r2SCAN+rVV10 shifted to the HSE06 gap predicts that hexagonal Eu4OCl6 in P63mc, hexagonal has a refractive index at 589 nm (across c) of 1.93 and a refractive index at 589 nm (along c) of 1.96.
Measurements on LaCo5P3 (Cmcm) find a density of 7.22 g/cm³ (X-ray density, X-ray diffraction). DFT (r2SCAN) predicts that orthorhombic LaCo5P3 in Cmcm, orthorhombic has a shear modulus of 94.6 GPa, a Young's modulus of 241 GPa, a Poisson ratio of 0.27, a density of 7.42 g/cm³, a hydrostatic bulk modulus of 175 GPa and a universal anisotropy index of 0.46.
DFT (r2SCAN) predicts that orthorhombic Rh8GeSb2 in Immm, orthorhombic has a plasma frequency of 2.83 eV, a rms Fermi velocity of 3.74 ×10⁵ m/s, a resistivity times mean free path of 25.5 ×10⁻¹⁶ Ω m², a lowest plasma frequency of 2.46 eV, a highest plasma frequency of 3.23 eV and a resistivity times mean free path along best axis of 20.2 ×10⁻¹⁶ Ω m².
DFT (r2SCAN) predicts that LiCe2AgO2Te2 in P-4m2 has a mean Bader charge (Li) of 0.88 e, a mean Bader charge (Ag) of -0.02 e, a mean Bader charge (Ce) of 2.01 e, a mean Bader charge (O) of -1.34 e and a mean Bader charge (Te) of -1.09 e.
DFT (r2SCAN) predicts that monoclinic Ru4Al13 in C2/m, monoclinic has a bulk modulus of 142 GPa.
DFT (r2SCAN) gives cubic Fr2RbZnF6 in Fm-3m, cubic a net moment of 0.10 μB/atom.
DFT (r2SCAN) predicts that Ru2As3P in Pm has an energy of formation of -0.50 eV/atom.
r2SCAN+rVV10 gives triclinic (H3O)VF6 in P-1, triclinic a mean electron mass of 33.00 m_e.